Simulation summary

hybrid DFT (HSE06) gives a regular Si atom (as a self-trapping site) near the interface of HfO2/SiO2 on Si(110) (0.9 Å into the amorphous SiO2 from interface 2, the first interface of SiO2 with HfO2, at a site bonded to 4 O) (remark: one site in one model; shallow levels aren't counted) a q for all EF within the Si band gap of 0.00 e.
TASK predicts that a regular Si atom (as a self-trapping site) near the interface of SiO2 on Si(001) (model 2) (4.9 Å into the amorphous SiO2 from interface 2, at a site bonded to 4 O) (remark: one site in one model; shallow levels aren't counted) has a q for all EF within the Si band gap of 0.00 e.